crystal; symmetry; theory; K_0 [GPa]
Ge₂₄HN₃₁; R3m, #160; r2SCAN; 231
B₁₆Mg₇Tm; P6/mmm, #191; PBEsol; 156
HgZn15Ga2Al2S16Cl12; P2; r2SCAN+rVV10; 32
AgF₆Pt; P1̄, #2; r2SCAN; 34
Ru₃Th; Cmcm, #63; PBEsol; 173
Ag2Te2S; C2/m; r2SCAN+rVV10; 52
AgS₄TaW; Cmcm, #63; r2SCAN+rVV10; 80
Ti2Ga5Ge; P4/mmm; r2SCAN; 113